Simulation summary

With DFT-r2SCAN, we obtain for a Ga atom (bonded to 4 O; 2.49 Å from the defect) at interstitial H (charge +1; as a hydroxyl; nearest metals Zn at 2.4 Å, Ga at 2.5 Å, Zn at 2.6 Å, Zn at 2.8 Å and Zn at 2.9 Å) in amorphous In-Ga-Zn oxide (In:Ga:Zn = 1:3:6) (remark: such values missed their lab check; a learned potential made the glass) a NQCC C_Q for Ga-71 of 15.1 MHz and a quadrupolar asymmetry parameter ηQ of 0.54.

With HSE06 on r2SCAN geometries, we obtain for a Ga atom (bonded to 5 O at 1.90 to 2.11 Å) in glassy InGaZnO4 (defect-free, melt-quenched sample 4) (remark: such values missed their lab check; a learned potential made the glass) a NQCC C_Q for Ga-71 of -10.6 MHz.

With LAK on r2SCAN geometries, we obtain for a Ga atom (bonded to 4 O; 2.52 Å from the defect) at interstitial H (charge -1; as a hydroxyl; nearest metals Ga at 2.5 Å, Ga at 2.5 Å, Ga at 2.7 Å, Ga at 3.0 Å and Ga at 3.1 Å) in amorphous In-Ga mixed oxide with a molar In-to-Ga ratio of 1:5 (remark: such values missed their lab check; a learned potential made the glass; metals trap two of the electrons, and in HSE06 such forms are almost never as stable as charge +1; includes a lasting rearrangement of the glass) a NQCC C_Q for Ga-71 of -13.1 MHz.

With HSE06 on r2SCAN geometries, we obtain for a Ga atom (bonded to 4 O at 1.82 to 1.87 Å) in amorphous In-Ga-Zn-O (In:Ga:Zn = 3:1:1) (defect-free, melt-quenched sample 3) (remark: such values missed their lab check; a learned potential made the glass) a NQCC C_Q for Ga-71 of -12.0 MHz.

Calculations on a Ga atom (bonded to 4 O; 3.28 Å from the defect) at an O vacancy holding one H (charge -1; as H on metal; the missing O was bonded to 3 Ga; nearest metals Ga at 1.1 Å, Ga at 1.6 Å, Ga at 2.5 Å, Ga at 3.1 Å and Ga at 3.4 Å) in glassy Ga2O3 with DFT-r2SCAN (remark: such values missed their lab check; a learned potential made the glass; metals trap two of the electrons, and in HSE06 such forms are almost never as stable as charge +1) yield a NQCC C_Q for Ga-71 of 23.2 MHz and a quadrupolar asymmetry parameter ηQ of 0.20.

Calculations on a Ga atom (bonded to 5 O; 2.49 Å from the defect) at interstitial H (charge -1; as H on metal; nearest metals Ga at 1.7 Å, Zn at 1.7 Å, Ga at 2.5 Å, Zn at 2.7 Å and Ga at 3.0 Å) in amorphous In-Ga-Zn-O (In:Ga:Zn = 1:2:1) with HSE06 on r2SCAN geometries (remark: such values missed their lab check; a learned potential made the glass; usually not the lowest form at this charge; includes a lasting rearrangement of the glass) yield a NQCC C_Q for Ga-71 of -15.7 MHz.

With LAK on r2SCAN geometries, we obtain for a Ga atom (bonded to 4 O at 1.81 to 1.85 Å) in amorphous In-Ga-Zn-O (In:Ga:Zn = 3:1:2) (defect-free, melt-quenched sample 4) (remark: such values missed their lab check; a learned potential made the glass) a NQCC C_Q for Ga-71 of 9.6 MHz.

With LAK on r2SCAN geometries, we obtain for a Ga atom (bonded to 4 O; to 5 O without the defect; 3.69 Å from the defect) at an O vacancy holding one H (charge -1; as H on metal; the missing O was bonded to 2 Ga and 2 Zn; nearest metals Ga at 1.4 Å, Ga at 1.7 Å, Ga at 2.1 Å, Ga at 3.0 Å and Ga at 3.6 Å) in amorphous Ga-Zn mixed oxide with a molar Ga-to-Zn ratio of 5:1 (remark: such values missed their lab check; a learned potential made the glass; metals trap two of the electrons, and in HSE06 such forms are almost never as stable as charge +1) a NQCC C_Q for Ga-71 of -18.5 MHz.

With HSE06 on r2SCAN geometries, we obtain for a Ga atom (neighbours O at 1.81, 1.82 and 1.84 Å; H at 1.69 Å; nearest metal Ga at 2.99 Å; 1.69 Å from the defect) at an O vacancy holding one H (charge +1; as H on metal; the missing O was bonded to 3 Ga; nearest metals Ga at 1.7 Å, Ga at 1.9 Å, Ga at 2.0 Å, Zn at 3.5 Å and Zn at 3.5 Å) in amorphous In-Ga-Zn-O (In:Ga:Zn = 1:3:2) (remark: such values missed their lab check; a learned potential made the glass) a NQCC C_Q for Ga-71 of 23.5 MHz and a quadrupolar asymmetry parameter ηQ of 0.64.

With DFT-r2SCAN, we obtain for a Ga atom (bonded to 4 O; 2.89 Å from the defect) at interstitial H (charge -1; as a hydroxyl; nearest metals Zn at 2.5 Å, Zn at 2.6 Å, Ga at 2.9 Å, In at 3.4 Å and Ga at 3.5 Å) in amorphous In-Ga-Zn-O (In:Ga:Zn = 1:1:2) (remark: such values missed their lab check; a learned potential made the glass; metals trap two of the electrons, and in HSE06 such forms are almost never as stable as charge +1; the sign means little, as η is near 1) a NQCC C_Q for Ga-71 of 16.6 MHz and a quadrupolar asymmetry parameter ηQ of 0.93.